Calculated properties

Within rev-vdW-DF2//r²SCAN+rVV10, the reaction PCl3 → PCl2* + Cl* (opening one of the surface's Si-O bonds) on dried amorphous SiO2, with strained, exposed Si and 1.4 free OH per nm² (1.45 nm² cell) (remark: r2SCAN+rVV10 missed its lab check on barriers; one patch of a glass that a learned potential made; the slab has a lower form) is found to have an activation barrier (from the adsorbed state) of 0.50 eV and a transition-state energy (relative to the separated reactants) of -0.03 eV.